Formula; Theory; Ta-Si distance (new bond in the first product) [Å]; Ta-Si Mayer bond order (new bond in the first product); Hirshfeld charge on the Ta in the first product [e]; H-H distance (new bond in the second product) [Å]; H-H Mayer bond order (new bond in the second product)
the gas-phase silylation TaH3Cp2 + SiH4 → TaH2(SiH3)Cp2 + H2; ωB97X-D3(BJ); 2.58; 0.92; 0.25; 0.76; 1.00